Simulation summary

Zn₃Pt₂Sc [P6/mmm], +1% equibiaxial strain in (0001) by HISS => theoretical band gap 0.00 eV
BiTlTe₂ [R3m] by BLYP => energy of formation -0.32 eV per atom